A freestanding sheet of GeS (ΔL/L0 = +2.4% along the in-plane direction orthogonal to a shortest lattice vector, other dimensions clamped) was studied in PBE, where its ionisation energy equals 4.72 eV.

A freestanding sheet of CoIrCl6 (+2.25% in-plane biaxial strain) was studied in LDA, where its ionisation energy equals 6.41 eV.

Within RPBE, a sheet of MoTe2 is found to have an ionisation energy of 4.79 eV.

A freestanding sheet of CdCl2 was studied in SCAN, where its ionisation energy equals 8.38 eV.

Within HSE06@PBE, a sheet of BN (+2% biaxial strain in its plane) is found to have an ionisation energy of 6.70 eV.

Within HSE06@PBE, a freestanding sheet of InSbSeTe2 (remark: doubtful) is found to have an ionisation energy of 5.81 eV.

A sheet of BP was studied in HSE06@PBE, where its ionisation energy equals 5.36 eV.

Within LDA, a freestanding sheet of AsSb3Se3Te3 (remark: doubtful) is found to have an ionisation energy of 5.34 eV.

A freestanding sheet of GeSe was studied in HSE06@PBE, where its ionisation energy equals 4.78 eV.

A freestanding sheet of WMoS4 (uniaxial strain of +3.2% parallel to the shortest primitive vector) was studied in HSE06@PBE, where its ionisation energy equals 6.03 eV.

A freestanding sheet of ZnO was studied in PBEsol, where its ionisation energy equals 4.42 eV.

A freestanding sheet of InGaTe2 was studied in PBE (remark: doubtful), where its ionisation energy equals 5.04 eV.

A freestanding sheet of Sn3SO6 was studied in PBEsol, where its ionisation energy equals 5.71 eV.

Within PBEsol, a freestanding sheet of Bi2InSbS6 (remark: doubtful) is found to have an ionisation energy of 5.84 eV.

A sheet of BiSb3S6 (+0.8% biaxial strain in its plane) was studied in LDA, where its ionisation energy equals 6.00 eV.

A freestanding sheet of AsSbSeTe2 was studied in PBEsol (remark: doubtful), where its ionisation energy equals 4.68 eV.

Within PBE+D3(BJ), a freestanding sheet of GaSe is found to have an ionisation energy of 5.84 eV.

A freestanding sheet of CdS was studied in HSE06@PBE, where its ionisation energy equals 5.78 eV.

A sheet of InTe (on the lattice of InSe) was studied in PBE, where its ionisation energy equals 4.98 eV.

A freestanding sheet of W2Se3S (-2% in-plane biaxial strain) was studied in HSE06@PBE, where its ionisation energy equals 5.31 eV.

A freestanding sheet of Zn2PBr was studied in PBE (remark: doubtful), where its ionisation energy equals 4.23 eV.

A freestanding sheet of PbSb2Te4 was studied in PBE, where its ionisation energy equals 5.16 eV.

A freestanding sheet of InB2N3 (ΔL/L0 = +3% along the in-plane direction orthogonal to a shortest lattice vector, other dimensions clamped) was studied in HSE06, where its ionisation energy equals 5.95 eV.

Within HSE06@PBE, a freestanding sheet of GeBiSbTe4 (uniaxial strain of +3% parallel to the shortest primitive vector) (remark: doubtful) is found to have an ionisation energy of 4.80 eV.